wurtzite aluminium nitride, scandium atom occupying an aluminum lattice site adjacent to a germanium atom occupying an aluminum lattice site, charge 0, spin 1/2, about C1 symmetry, nucleus: N with 2 Al at 1.84 to 1.86 Å, 1 Ge at 1.89 Å and 1 Sc at 2.08 Å, 1.89 Å from the atom with the most spin
functional: DD-PBE0 on HSE06 geometries
remark: this charge is never the stable one; the sign means little, as η is near 1
quadrupole coupling eQVzz/h of ¹⁴N: 1.92 MHz

MgZn7Se8 (F-43m), Er on Zn's site, an ordered alloy, on the 4b site with 4 Se neighbours at a mean 2.47 Å
functional: DD-RSH-CAM
remark: this method missed its lab check
highest stable charge: 1 e
lowest stable charge: 0.00 e

diamond-cubic germanium, interstitial oxygen atom adjacent to silicon at a substitutional site, at the measured lattice, charge 0, Cs symmetry, local vibrational mode: the 2nd highest of 4
functional: r2SCAN
share of the mode's kinetic energy (on the defect's Si): 0.48
share of the mode's kinetic energy (on the defect's O): 0.29
share of the mode's kinetic energy (on a Ge 1.78 Å from the defect's O): 0.21
angle of the motion from a ⟨111⟩ direction (for the defect's Si): 27 degrees

4H-SiC(0001)/Al2O3 interface structure, O atom (bonded to 3 Al at 1.76 to 1.94 Å; 5.4 Å from the defect's centre; 2.9 Å into the amorphous Al2O3 from the interface at the Si face (0001) of 4H-SiC) at interstitial H (charge +1; 4.0 Å into the amorphous Al2O3 from the interface at the Si face (0001) of 4H-SiC) in a stack
functional: PBEsol ΔSCF on HSE06 geometries
remark: atoms' shifts narrowly missed their lab check; one small model of the interface
core-level O 1s binding-energy shift (relative to the same atom without the defect): 0.29 eV
initial-state part of the O 1s shift (relative to the same atom without the defect): 0.30 eV
final-state (screening) part of the O 1s shift (relative to the same atom without the defect): -0.01 eV

diamond cubic elemental silicon (#227), interstitial cobalt atom, charge 0, spin 1/2, about D3d symmetry, nucleus: Si with 4 Si at 2.35 to 2.36 Å, 3.55 Å from the atom with the most spin, mean of 6 alike
functional: HSE06
remark: not HSE06's ground state; the isotropic part lacks core polarization
principal ²⁹Si hyperfine value (smallest in size): -1.07 MHz
principal ²⁹Si hyperfine value (middle in size): -1.15 MHz
principal ²⁹Si hyperfine value (largest in size): -2.95 MHz

the gas-phase protolysis BCl2OH + H2O → BCl(OH)2 + HCl
functional: CCSD(T)//ωB97X-D3(BJ)
remark: the same calculation in ωB97M-V missed its lab check on activation energies
activation enthalpy at 298 K (from separated reactants, singlet path): 50.4 kJ/mol

NH2/H-terminated GaN(10-10) (one NH2 per surface Ga, one H per surface N), reaction N-H* + WF6 → N-WF5* + HF (first ligand exchange), simulation box cross-sectional area: 0.99 nm2
functional: RPBE//r²SCAN+rVV10
remark: not checked against measurements; other bonds change too
reaction energy (from the separated reactants to the separated products): -0.27 eV
reaction energy (from the separated reactants to the adsorbed products, before desorption): -0.36 eV
desorption energy of the gaseous product: 0.09 eV

zinc-blende Si0.5Ge0.5, niobium atom occupying a silicon lattice site, an ordered alloy, charge 0, spin 1/2, about D2d symmetry, nucleus: Si with 4 Ge at 2.39 to 2.40 Å, 7.85 Å from the atom with the most spin, mean of 8 alike
functional: HSE06
net spin on the atom (in its Voronoi cell): 0.000 electrons

β-Si3N4 (P63/m), C on N's site next to interstitial H, on the N site with 3 Si neighbours at a mean 1.73 Å, net spin 0 μB at charge +2 and 1 μB at charge +1, in a metastable form at charge +1
functional: r2SCAN
remark: one charge is never the lowest (negative U); the pair isn't bound at some charges; one charge would lose its carrier to a band; such energies were too low in their lab check
vertical emission energy if radiative (electron capture at charge +2): 2.16 eV
vertical photoionization energy (hole release from charge +2): 2.83 eV

hexagonal germanium(IV) oxide, germanium vacancy adjacent to a phosphorus atom occupying a germanium lattice site, charge -1, C1 symmetry, local vibrational mode: the 2nd highest of 6 found about its light atoms, mainly a stretch of O-P
functional: r2SCAN
remark: further local modes may be missing; may lie within the host's longitudinal optical band
share of the mode's kinetic energy (on an O 1.56 Å from the defect's P): 0.52
share of the mode's kinetic energy (on the defect's P): 0.14
share of the mode's kinetic energy (on a nearby O): 0.10
share of the mode's kinetic energy (on an O 1.46 Å from the defect's P): 0.04

diamond(100)-(2×1), with one F on each dimer atom, etch step (*C)2(*CF)CF + F(g) → (*C)2CF2 + *CF• (F• breaking the C-C dimer bond), 1.01 nm² cell
functional: r²SCAN+rVV10
remark: not checked against measurements
adsorption energy before reaction (negative if bound): -0.11 eV
reaction energy (from the separated reactants to the product): 1.04 eV

ZB gallium monoarsenide, arsenic vacancy adjacent to a boron atom occupying a gallium lattice site, charge 0, spin 1/2, about Cs symmetry, nucleus: Ga with 4 As at 2.44 to 2.49 Å, 3.9 Å from the atom with the most spin, mean of 2 alike
functional: HSE06
remark: this charge is never the stable one; the isotropic part lacks core polarization
principal ⁶⁹Ga hyperfine value (smallest in size): 55.8 MHz
principal ⁶⁹Ga hyperfine value (middle in size): 56.5 MHz
principal ⁶⁹Ga hyperfine value (largest in size): 60.5 MHz

N2 molecule at an interstitial site in amorphous InGaZnO with an In:Ga:Zn ratio of 1:2:1
functional: HSE06
remark: a learned potential made the glass; not checked against measurements; a lower hop is often missed; one hop doesn't show how mobile it is
standard deviation over sites beside voids of the lowest single-hop barrier (charge 0, N2 moves to another place): 0.91 eV

hexagonal lanthanum sesquioxide (#164), chromium atom occupying a lanthanum lattice site, net spin moment: 4 μB for charge -1, 5 μB for charge -2, metastable defect configuration for charge -1
functional: HISS + one-dimensional multiphonon theory with HSE06 coupling
remark: one charge is never the lowest (negative U); the spin is unsure; such values missed their lab check badly, and real capture can be far faster
direct multiphonon capture cross-section at 300 K (electron capture at charge -1): 4.3e-16 cm²

amorphous In-Ga oxide (In:Ga = 3:1), In atom (with a share of the trapped electrons; neighbours O at 2.05, 2.22, 2.23, 2.39 and 2.42 Å; nearest metal In at 2.95 Å; 4.48 Å from the defect) at interstitial H (charge -1; as a hydroxyl; nearest metals Ga at 2.3 Å, In at 2.7 Å, In at 2.8 Å, In at 2.9 Å and In at 3.1 Å)
functional: LAK on r²SCAN geometries
remark: such values missed their lab check, which had only other elements; a learned potential made the glass; metals trap two of the electrons, and in HSE06 such forms are almost never as stable as charge +1; includes a lasting rearrangement of the glass; the sign means little, as η is near 1
quadrupole coupling C_Q of ¹¹⁵In: 294 MHz
field-gradient asymmetry η: 0.97

amorphous Ga2O3, O atom (bonded to 3 Ga; 2.84 Å from the defect) at an O vacancy (charge 0; the missing O was bonded to 3 Ga; nearest metals Ga at 1.7 Å, Ga at 1.7 Å, Ga at 2.1 Å, Ga at 3.1 Å and Ga at 3.2 Å)
functional: LAK on r²SCAN geometries
remark: such values missed their lab check; a learned potential made the glass
quadrupole coupling C_Q of ¹⁷O: 5.88 MHz

the first transition state in the aqueous cleavage of the Si-O bond of Si(OH)2F-OSi(OH)3 (a cluster model of SiO2) by H3PO4, 4 further explicit waters, etchant at 1 mol/L, associative path; at this point: Si-O forms and H transfer
functional: ωB97M-V/SMD//B3LYP-D4
Si-O Wiberg bond order (bond to the leaving group): 0.71
intrinsic atomic orbital charge on the central Si: 1.97 e
intrinsic atomic orbital charge on the leaving O: -1.02 e
Si-O Wiberg bond order (forming bond): 0.22

a-Ga-Zn-O (cation ratio Ga:Zn = 2:1), Ga atom (bonded to 4 O at 1.79 to 1.87 Å) (the higher in coupling of 2 such), melt-quench model no. 4, without defects
functional: LAK on r²SCAN geometries
remark: such values missed their lab check; a learned potential made the glass
quadrupole coupling C_Q of ⁷¹Ga: 21.6 MHz

orthorhombic Hf0.5Zr0.5O2 between W(001) electrodes with 6.0 more O per nm², added O atom (bonded to 2 Zr at 2.04 to 2.06 Å and 1 W at 2.07 Å; 1.9 Å into the orthorhombic Hf0.5Zr0.5O2 from the electrode's outer plane that the polarization points towards) at interstitial O (1.9 Å into the orthorhombic Hf0.5Zr0.5O2 from the electrode's outer plane that the polarization points towards) in a stack
functional: PBEsol ΔSCF on r²SCAN geometries
remark: atoms' shifts narrowly missed their lab check; one small model of the interface; the stack has a lower, rebuilt form; includes a wider rearrangement of the stack; the shift's zero is unsure by a few tenths of an eV
core-level O 1s binding-energy shift (relative to the mean line 3 to 5.5 Å from the metal in the orthorhombic Hf0.5Zr0.5O2 without the defect): -0.49 eV
initial-state part of the O 1s shift (relative to the mean line 3 to 5.5 Å from the metal in the orthorhombic Hf0.5Zr0.5O2 without the defect): -0.06 eV
final-state (screening) part of the O 1s shift (relative to the mean line 3 to 5.5 Å from the metal in the orthorhombic Hf0.5Zr0.5O2 without the defect): -0.43 eV

reaction Ru(dmbd)* → Ru(CH3C(CH)C(CH2)CH3)* + H* on Ru/Si-terminated CsCl-type RuSi(110) precovered with 14.4 Si per nm², 0.97 nm² cell, dmbd: 2,3-dimethylbutadiene
functional: rev-vdW-DF2
remark: the barrier may be too high, as the path starts above the reactants' lowest state; the surface itself rearranges; the layer rearranges into a higher form than its reference, and a lower one may exist; the barrier may be too low, as DFT didn't follow the whole path
C-H distance in the transition state (breaking bond): 1.57 Å
magnitude of the transition state's imaginary frequency (rigid slab): 847 cm-1
net Bader charge on the adsorbate in the transition state: -1.08 e
zero-point correction to the forward barrier: -0.14 eV

hexagonal Zr4Al3 (#191), one added atom of zirconium, on an Al site, having kicked out the Al atom
functional: r²SCAN + dilute-defect thermodynamics
remark: not checked against measurements
effective formation energy at low temperature (stoichiometric crystal): 5.03 eV

alpha-aluminum(III) oxide, tungsten atom occupying an aluminum lattice site, spin state with total moment 3 μB for defect charge 0 and 2 μB for defect charge -1
functional: DD-r²SCAN
remark: a lower state was found; such values missed their lab check
emission width at 0 K (hole capture at charge -1): 0.72 eV

organosilicate glass (SiCOH) with CH2 as a quarter of its bridges (modelled as Si32C16O48H32), reaction Si-C + H2S → Si-SH + H-C of one molecule with one Si-C bond, at one 1.86 Å bond picked as typical, with the attacked Si bonded to 2 O and 2 C, and the leaving C to 2 H and 2 Si at angles of 107°, 110° and 115° to the bond
functional: rev-vdW-DF2 on r²SCAN+rVV10 geometries
remark: the same calculation in r2SCAN+rVV10 missed its lab check on reaction energies; the glass is a bond-switching model
reaction energy (from the free gas and the empty glass, negative if favourable): 0.65 eV

ferroelectric orthorhombic hafnium(IV) oxide, carbon atom occupying an oxygen lattice site, at the O site with 4 Hf neighbors (average distance 2.18 Å), spin moment 0 μB in the +4 charge state and 1 μB in the +3 charge state, with the +4 charge state in a metastable structure
functional: DD-r²SCAN
remark: it has rearranged away from the named sites; such values missed their lab check
vertical emission energy if radiative (electron capture at charge +4): 2.54 eV
vertical photoionization energy (electron release from charge +3): 5.71 eV
vertical emission energy if radiative (hole capture at charge +3): 1.17 eV
vertical photoionization energy (hole release from charge +4): 4.33 eV